- Sc3Zr3MnSb2 (P-62m): vdW-DF2 density of states within about 0.2 eV of the Fermi level 1.340 states/eV per atom
- Ti3MoN4 (R-3m), +3% biaxial strain in the (0001) plane, other dimensions held: DFT (r2SCAN) mean distance to the nearest neighbour 2.158 Å, shortest distance from Ti to its first shell of neighbours 2.140 Å, longest distance from Ti to its first shell of neighbours 2.172 Å
- Sc6IrCo5 (Cmmm), +4.5% uniaxial strain along [001]: DFT (r2SCAN) (remark: doubtful) volume 16 Å³ per atom
- Ir4Pt6Ni2CuAu3 (P1, #1), fixed Co4Pt6Ni2CuAu3 cell: DFT-LDA density of states within about 0.4 eV of the Fermi level 1.115 states/eV per atom
- MnFeNi4Ga2 (P4/mmm, #123), uniaxial [001] strain of +3%: SevenNet-0 (machine-learned potential) volume 12 Å³ per atom
- ZrSn3S7Se (R3m, #160): DFT (r2SCAN) energy of formation -0.8 eV per atom
- CaNiSi2 (P63/mmc, #194), uniaxial [0001] strain of +2%: DFT (r2SCAN) lattice constant a 3.848 Å, lattice constant c 10.90 Å, density 3.680 g/cm³, mean distance to the nearest neighbour 2.497 Å, shortest distance from Si to its first shell of neighbours 2.318 Å, longest distance from Si to its first shell of neighbours 2.587 Å
- RhPt8 (I4/mmm, #139), uniaxial [001] strain of -1.5%: DFT (r2SCAN) calculated band gap 0.0 eV